At the hybrid DFT (HSE06) level, Ge-site Ga (GaGe) in Hf₃GeO₈ (space group I4̄2m, tetragonal) (1 out of 4) shows a substitutional energy of 2.71 eV.
According to optB88-vdW, Ba-site La (LaBa) in Ba₂Zn₆Sn₃ (space group P31m, trigonal) (1 out of 6) (remark: doubtful: it includes the strain energy of another functional's geometry) has a substitutional energy of 0.04 eV.
At the hybrid DFT (HSE06) level, As-site Al (AlAs) in Sc₄AsTe₃ (space group Cmmm, orthorhombic) (1 out of 4) shows a substitutional energy of 2.73 eV.
At the DFT (r2SCAN) level, Ge-site Sb (SbGe) (next to 3 Ge and 1 Si) in ordered Ge₀.₂₅Si₀.₇₅ (space group Pm, monoclinic) (1 out of 8) shows a substitutional energy of 1.02 eV.
According to DFT-PBEsol, In substituting for Ga (site 3 of 4) in Ga4Al3AsSb6 (space group Cm) (1 in 12) has a substitutional energy of 0.20 eV.
At the r2SCAN-L level, Ge-site In (InGe) in YPt₂Ge (space group Pnma, orthorhombic) (1 out of 8) (remark: doubtful: it includes the strain energy of another functional's geometry) shows a substitutional energy of 0.54 eV.
According to DFT (r2SCAN), Cd-site In (InCd) (site 1 of 5) in Cd₅ZnS₆ (space group Pm, monoclinic) (1 out of 20) has a substitutional energy of 1.01 eV.
According to SevenNet-l3i5 (machine-learned potential), Ge-site Pb (PbGe) in stannite-type Cu₂ZnGeS₄ (1 out of 4) has a substitutional energy of 0.92 eV.
According to r2SCAN+rVV10, Se-site As (AsSe) (site 1 of 5) in ordered PtS₀.₂₅Se₁.₂₅Te₀.₅ (space group P3m1, trigonal) (1 out of 15) has a substitutional energy of 0.13 eV.
At the r2SCAN+D3(BJ) level, S substituting for N (next to 4 Hf and 2 Zr) in HfZr3TiN5 (space group I4mm) (1 in 25) shows a substitutional energy of 2.73 eV.
At the PET-OMat-S (machine-learned potential) level, Ta-site Hf (HfTa) (site 1 of 2) in 6R-TaS₂ (space group R3m, rhombohedral) (1 out of 8) (remark: doubtful: it includes the strain energy of another functional's geometry) shows a substitutional energy of -1.32 eV.
At the DFT (LDA) level, Hf-site Ti (TiHf) in AlB2-type HfB₂ (1 out of 8) shows a substitutional energy of 0.09 eV.